1. SrCuHg₂F₈ (space group #2): r²SCAN+U energy above hull 40 meV/atom, density 6.81 g/cm³, formation energy with spin-orbit coupling -2.304 eV/atom
2. YTaON₂ (space group #2): r²SCAN energy above hull 14 meV/atom, cohesive energy 7.13 eV/atom, density 8.46 g/cm³, formation energy with spin-orbit coupling -2.232 eV/atom
3. Li3Ni3MnO8 (space group P-1): r²SCAN+U energy above hull 28 meV/atom, density 4.68 g/cm³
4. C₁₇H₁₄CoN₂O₄ (space group #2): r²SCAN+rVV10 energy above hull 151 meV/atom, cohesive energy 5.26 eV/atom, density 1.79 g/cm³